1. low-density non-crystalline InGaZnO4 (mass density 5.24 g/cm³), O atom (bonded to 3 In; 2.21 Å from the defect) at an O vacancy (charge 0; the missing O was bonded to 3 In and 1 Zn; nearest metals In at 1.5 Å, In at 2.0 Å, Zn at 2.8 Å, In at 2.8 Å and In at 3.3 Å): LAK on r²SCAN geometries (remark: such values missed their lab check; a learned potential made the glass) quadrupole coupling C_Q of ¹⁷O -3.43 MHz